DFT results

Compound & Case & Functional & Remark & Result \\
\hline
bare Ru(10-10) & reaction C5H14NSi* → CH2* + C4H12NSi* at a full inhibitor layer of (dimethylamino)trimethylsilane (bound by SiMe3(NMe2) → SiC5H14N* + ½ H2; 2.2 per nm²), 0.92 nm² cell & transition-state theory on optB88-vdW//r2SCAN+rVV10 & r2SCAN+rVV10 missed its lab check on layers' densities and losses; faster ways of decomposing weren't searched; its electronic state is in doubt; r2SCAN+rVV10's magnetism here may be an artefact; the product can fall back, so it assumes a further step that takes 1 s; the products may lie far above their lowest places; with estimated vibrations & log₁₀ of the net reaction rate per surface site (s⁻¹) at 150 °C, side reactions ignored 2.4; log₁₀ of the net reaction rate per surface site (s⁻¹) at 250 °C, side reactions ignored 1.8; log₁₀ of the net reaction rate per surface site (s⁻¹) at 350 °C, side reactions ignored 1.3; log₁₀ of the net reaction rate per surface site (s⁻¹) at 450 °C, side reactions ignored 1.0 \\
O-terminated TiN(111) (a complete O layer on the sites of the next N layer, H on a third of the O) carrying the product of O-H* + WCl$_5$ → O-WCl$_4$* + HCl & H2 adsorbed, supercell area of 0.93 nm² & rev-vdW-DF2//r2SCAN+rVV10 & not checked against measurements; the precursor's own reaction is doubtful & energy change on adsorption of the intact molecule (negative if bound) 0.07 eV \\
amorphous HfO2 with 6.7 OH per nm² & reaction O-H* + Hf(NMe2)4 → O-Hf(NMe2)3* + HNMe2 (Hf(NMe2)4 = tetrakis(dimethylamido)hafnium) at a full inhibitor layer of (dimethylamino)dimethyl(3,3,3-trifluoropropyl)silane (bound by SiMe2(C2H4CF3)(NMe2) + H* → SiC5H10F3* + C2H7N; 1.7 per nm²), less one molecule per cell,, 1.19 nm² cell & optB88-vdW//r2SCAN+rVV10 & not checked against measurements; one patch of a glass that a learned potential made & reaction energy with the products still adsorbed, referenced to the separated reactants -1.39 eV; reaction energy between isolated reactants and isolated products -2.01 eV \\
amorphous MoO$_3$ with 4.1 × 10¹⁴ OH/cm² (model of Mo native oxide) & full inhibitor layer of bis(dimethylamino)dimethylsilane (bound by SiMe2(NMe2)2 + H* → SiC4H12N* + C2H7N), 1.46 nm² slab cell, inhibitor loading 2.0 molecules/nm² & rev-vdW-DF2//r2SCAN+rVV10 & r2SCAN+rVV10 missed its lab check on layers' densities and losses; one patch of a glass that a learned potential made; this layer may not form & average reaction energy per molecule -1.10 eV \\
α-cristobalite SiO2(101) with 4.9 Cl per nm² & reaction MoOCl4 → MoOCl4(Cl)* (in which the surface's Si-Cl bond parts, with what it took from the surface in brackets), 1.63 nm² cell, gas at 10 Pa & transition-state theory on ωB97M-V//r2SCAN+rVV10 & r2SCAN+rVV10 missed its lab check on sticking probabilities & activation energy for reaction out of the adsorbed state from the Arrhenius equation at 250 °C 1.68 eV; common logarithm of the forward reaction rate coefficient (per second, from the adsorbed state) at 250 °C -4.8; decadic logarithm of the reverse reaction rate constant, k in s⁻¹, at 250 °C 3.8; log10 of the site-normalized forward reaction rate in s⁻¹ at 250 °C, treating the reaction as irreversible -13.3 \\
bare Mo(110) & reaction MoO2Br2 → MoO2Br* + Br* at a full inhibitor layer of butanethiol (bound by BuSH → C4H9S* + ½ H2; 5.9 per nm²), 1.54 nm² cell & optB88-vdW//r2SCAN+rVV10 & not checked against measurements; other bonds change too; the inhibitors move aside, over an unknown barrier & reaction energy with the products still adsorbed, referenced to the separated reactants -1.99 eV \\
bare Cu(111) & bis(2,4-dimethylpentadienyl)ruthenium adsorbed on a full inhibitor layer of aniline (bound by aniline → C6H6N* + ½ H2; 5.4 per nm²), less one molecule per cell,, 1.48 nm² cell & r2SCAN+rVV10 & - & minimum C(molecule)–H(inhibitor) distance 2.51 angstrom; Ru height of the precursor above the pristine layer's top heavy atom 3.6 angstrom; net Bader charge on the adsorbed molecule 0.01 e \\
bare cubic TaN(100), distorted & H2 adsorbed on a full inhibitor layer of acetic acid (bound by AcOH → C2H3O2* + ½ H2; 5.2 per nm²), A = 1.54 nm², P = 10 Pa & transition-state theory on r2SCAN+rVV10 & this method missed its lab check on layers' densities and losses; the ideal slab's distortion is peculiar to this cell & log10 θ$_{mol}$,eq (fractional, non-reactive) at 250 °C -8.8 \\
bare (110) face of tungsten & reaction HfCp2Me2 → Hf(C5H5)2Me* + Me* (HfCp2Me2 = bis(cyclopentadienyl)dimethylhafnium) at a full inhibitor layer of aniline (bound by aniline → C6H6N* + ½ H2; 2.7 per nm²), A = 1.48 nm², P = 10 Pa & transition-state theory on optB88-vdW//r2SCAN+rVV10 & not checked against measurements; from a constrained structure, not a true saddle; its electronic state is in doubt; the final products' energy is unknown; with estimated vibrations & log₁₀ of the net reaction rate per surface site (s⁻¹) at 150 °C, side reactions ignored -29.7; log₁₀ of the net reaction rate per surface site (s⁻¹) at 250 °C, side reactions ignored -24.8; log₁₀ of the net reaction rate per surface site (s⁻¹) at 350 °C, side reactions ignored -21.4 \\
bare C54-TiSi2(001) & reaction C5H13O2Si* + H2O → C5H14O2Si + OH* at a full inhibitor layer of trimethoxy(propyl)silane (bound by Si(nPr)(OMe)3 → SiC5H13O2* + CH3O*; 1.3 per nm²), 1.57 nm² cell & r2SCAN+rVV10 & this method missed its lab check on layers' densities and losses; the slab has a lower form & activation energy from the adsorbed state 0.75 eV; E$_{TS}$ − E(separated reactants) -0.17 eV; reaction energy with the products still adsorbed, referenced to the separated reactants -0.92 eV; reaction energy between isolated reactants and isolated products 0.60 eV; desorption energy E$_{des}$ of the gas-phase product 1.52 eV \\
amorphous Al2O3 with 7.2 F per nm² & reaction Ru(tmm)(CO)3 → Ru(tmm)(CO)2* + CO (Ru(tmm)(CO)3 = tricarbonyl(trimethylenemethane)ruthenium) at a full inhibitor layer of aniline (bound by aniline → aniline*; 0.9 per nm²), 1.11 nm² cell & r2SCAN+rVV10 & an unconfirmed saddle; one patch of a glass that a learned potential made; the slab has a lower form & reacting Ru-F distance at the transition state 2.53 angstrom; reacting Ru-C distance at the transition state 2.79 angstrom \\
bare Mo(110) versus amorphous SiO2 with 4.1 Si-CH3 per nm² & initial uptake of bis(ethylbenzene)molybdenum with no inhibitor, precursor at 10 Pa & transition-state theory on rev-vdW-DF2//r2SCAN+rVV10 (no better than guessing on published processes) & this method missed its lab check on sticking probabilities; first steps on ideal surfaces, not a film's selectivity; one patch of a glass that a learned potential made; the slab may have a lower form; this approach missed its lab check on selectivity; uptake on Mo(110) may be too high; uptake on methylated SiO2 is rough & log10 of the uptake rate on Mo(110) over that on methylated SiO2 (150 °C) 26.1; log10 of the uptake rate on Mo(110) over that on methylated SiO2 (250 °C) 21.0; log10 of the uptake rate on Mo(110) over that on methylated SiO2 (350 °C) 17.5 \\
w-CoO(0001) with a bridging OH density of 5.7 × 10¹⁴ cm⁻² (Co native oxide model) & reaction [C2H5O]* + Hf(NMe2)4 → NMe2* + [C2H5O]Hf(NMe2)3 (Hf(NMe2)4 = tetrakis(dimethylamido)hafnium) at a full inhibitor layer of ethanol (bound by EtOH + OH* → C2H5O* + H2O; 5.7 per nm²), less one molecule per cell,, supercell area of 1.40 nm² & HSE06-D3(BJ)//r2SCAN+rVV10 & not checked against measurements; other bonds change too & reaction energy between isolated reactants and isolated products 0.19 eV \\
β-Si3N4(0001) with 6.0 OH and 6.0 NH per nm², carrying the product of O-H* + Ru(PhEt)(Et-chd) → O-Ru(PhEt)(Et-chd·H)* & reaction Ru(PhEt)(Et-chd·H)* + H2 → Ru(Et-chd·H)(H2)* + PhEt (with further changes of bonds), supercell area of 1.50 nm² & HSE06-D3(BJ)//r2SCAN+rVV10 & not checked against measurements; a lower path may exist; from a constrained structure, not a true saddle; the ligand could probably leave far faster unaided; the slab has a lower form & activation energy from the adsorbed state 0.68 eV; E$_{TS}$ − E(separated reactants) 0.57 eV \\